- Mg<sub>2</sub>Ge<sub>2</sub>As<sub>3</sub>P [C2, No. 5]: r2SCANh static k value 11
- CuGaSnSe4 [I-4]: r²SCAN static k value 12
- Ba3Hf2O7 [I4/mmm]: PBE0 static k value 31
- K<sub>4</sub>GeSe<sub>4</sub> [Pnma, No. 62]: r2SCAN+rVV10 static k value 8
- Li<sub>2</sub>CdGeO<sub>4</sub> [Pmn2<sub>1</sub>, No. 31]: r²SCAN static k value 7
- ordered In<sub>0.75</sub>Ga<sub>0.25</sub>N [Cm, No. 8]: r²SCAN static k value 14
- CuGaSnS<sub>4</sub> [I-4, No. 82]: r2SCANh static k value 9
- ScGaO3 [P63cm]: r2SCAN+rVV10 static k value 14